First-principles data

Formula; System; Method; Remark; Result
reaction Ru(cyclo[C(CH2CH3)CCHCHCH])(dmpd)* → Ru(dmpd)* + cyclo[C(CH2CH3)CCHCHCH]* on Ru(10-15); dmpd: 2,4-dimethylpentadienyl; optB88-vdW//rev-vdW-DF2; this method puts whole depositions too far uphill; reaction energy with each species adsorbed separately -0.42 eV
amorphous SiO2 with 4.1 OH per nm²; "reaction O-[C3H9Si]* + HfI4 → O-HfI3* + [C3H9Si]I at a full inhibitor layer of (dimethylamino)trimethylsilane (bound by SiMe3(NMe2) + H* → SiC3H9* + C2H7N; 2.8 per nm²), less one molecule per cell,, 1.45 nm² cell"; optB88-vdW//r²SCAN+rVV10; "not checked against measurements; one patch of a glass that a learned potential made; the slab has a lower form"; "ΔE_r for forming the adsorbed products from the non-interacting reactants -0.38 eV; E(separated products) − E(separated reactants) -0.29 eV"
*HN(CH3)2 → *CH3NHCH2 + *H over Mo(110); -; rev-vdW-DF2; not checked against measurements; reaction energy with each species adsorbed separately -0.66 eV
*BHBr → *BH + *Br over W(110); -; rev-vdW-DF2; not checked against measurements; reaction energy with each species adsorbed separately -0.92 eV